Computed values

Pd8Au3 [C2/m]; DFT (LDA); DOS near E_F (about ±0.4 eV) 1.472 states/eV per atom
mcbirneyite (copper(II) orthovanadate), substitutional Bi on the vanadium site (Bi_V), site fraction 1/4; DFT-PBEsol (remark: doubtful: the cells may be in different spin or electronic states, so their differences needn't come from the stated change); DOS near E_F (about ±0.4 eV) 0.375 states/eV per atom; spin polarization near the Fermi level -0.66 %; net spin magnetisation per cell 2.044 Bohr magnetons; largest atomic spin magnetic moment 0.504 Bohr magnetons
tetragonal BaIr2B2 [#139]; TM; DOS near E_F (about ±0.4 eV) 0.283 states/eV per atom
tetragonal IrRhCoAl3 [#99], substitutional Ag on the Ir site (Ag_Ir), site fraction 1/4; DFT-r2SCAN; DOS near E_F (about ±0.4 eV) 0.255 states/eV per atom; spin polarization near the Fermi level 34.18 %; net spin magnetisation per cell 2.851 Bohr magnetons; largest atomic spin magnetic moment 0.902 Bohr magnetons
trigonal Y2HfN3 [#164], substitutional Zr on the Hf site (Zr_Hf), site fraction 1/4; HISS; DOS near E_F (about ±0.4 eV) 0.152 states/eV per atom
orthorhombic Y4Au3Al [#25]; DFT-r2SCAN; DOS near E_F (about ±0.4 eV) 0.779 states/eV per atom
tetragonal InBi (indium bismuthide) [#129], substitutional Y on the In site (Y_In), site fraction 1/16; DFT-PBEsol; DOS near E_F (about ±0.4 eV) 0.422 states/eV per atom
hexagonal Co3Ni [#194], neutral Ni-site vacancy (V_Ni), supercell of 24 atoms; DFT-PBEsol; DOS near E_F (about ±0.4 eV) 0.886 states/eV per atom; spin polarization near the Fermi level -55.30 %; net spin magnetisation per cell 33.11 Bohr magnetons; largest atomic spin magnetic moment 1.744 Bohr magnetons
Y4CNO2 [I4/mmm], neutral Y vacancy (next to 1 C, 1 N and 4 O), 32-atom cell; DFT-PBEsol; DOS near E_F (about ±0.4 eV) 0.128 states/eV per atom
orthorhombic Ti3TaMo8 [#71], substitutional Pb on the Mo site (Pb_Mo) (next to 9 Mo, 2 Ta and 3 Ti), site fraction 1/24; BEEF-vdW; DOS near E_F (about ±0.4 eV) 0.773 states/eV per atom
cubic ZrCu2Zn [#225]; DFT-HSE06; DOS near E_F (about ±0.4 eV) 0.283 states/eV per atom
L21 Co2FeSi, substitutional Bi on the Fe site (Bi_Fe), 25% Bi doping; DFT-r2SCAN; DOS near E_F (about ±0.4 eV) 0.388 states/eV per atom; spin polarization near the Fermi level -25.03 %; net spin magnetisation per cell 20.76 Bohr magnetons; largest atomic spin magnetic moment 3.144 Bohr magnetons
L12 ScIr3 [#221], substitutional Hf on the Sc site (Hf_Sc), site fraction 1/8; DFT-HSE06; DOS near E_F (about ±0.4 eV) 0.716 states/eV per atom
tetragonal IrPdNi2Si2 [#99], neutral Pd antisite on the Ir site (Pd_Ir), supercell of 24 atoms; mTASK; DOS near E_F (about ±0.4 eV) 0.274 states/eV per atom
CoPtSn8 [C222]; WC; DOS near E_F (about ±0.4 eV) 0.460 states/eV per atom
monoclinic Mg3Au2Zn4 [#12], substitutional Li on the Zn site (Li_Zn) (next to 2 Au, 6 Mg and 2 Zn), site fraction 1/16; vdW-DF3-opt1; DOS near E_F (about ±0.4 eV) 0.307 states/eV per atom
cubic AuSnSb [#216], neutral Cu interstitial (Cu_i), supercell of 24 atoms; DFT-HSE06; DOS near E_F (about ±0.4 eV) 0.301 states/eV per atom
cubic CrIrGa2 [#225], substitutional Al on the Ga site (Al_Ga), site fraction 1/16; DFT-r2SCAN; DOS near E_F (about ±0.4 eV) 0.372 states/eV per atom; spin polarization near the Fermi level 55.80 %; net spin magnetisation per cell 26.55 Bohr magnetons; largest atomic spin magnetic moment 3.378 Bohr magnetons
orthorhombic VCrB2 [#38]; r²SCAN+SOC; DOS near E_F (about ±0.4 eV) 0.498 states/eV per atom
trigonal Ag2Cu [#164], substitutional Cd on the Ag site (Cd_Ag) (site 1 of 3), site fraction 1/24; r²SCAN+SOC; DOS near E_F (about ±0.4 eV) 0.267 states/eV per atom
tetragonal SrAl12 [#139], neutral Sr-site vacancy (V_Sr), supercell of 52 atoms; DFT-HSE06; DOS near E_F (about ±0.4 eV) 0.358 states/eV per atom
Heusler TiCo2Al [Fm-3m], Ta substituting for Co, 25% Ta; DFT-HSE06; DOS near E_F (about ±0.4 eV) 0.461 states/eV per atom; spin polarization near the Fermi level 1.24 %; net spin magnetisation per cell 4.475 Bohr magnetons; largest atomic spin magnetic moment 2.144 Bohr magnetons
cubic CaYAgAl [#216]; r²SCAN-L; DOS near E_F (about ±0.4 eV) 0.554 states/eV per atom
monoclinic Tc2P3 [#12]; DFT-r2SCAN; DOS near E_F (about ±0.4 eV) 0.290 states/eV per atom